- Ti4NbN5 [C2/m], +2.25% biaxial strain in the (100) plane: WC D(E) averaged from about 0.2 eV below to about 0.2 eV above E<sub>F</sub> 0.453 states/eV per atom
- HfZrO<sub>4</sub> [Cmmm, no. 65]: DFT (PBEsol) (remark: doubtful) m<sub>e</sub>* 0.86 mₑ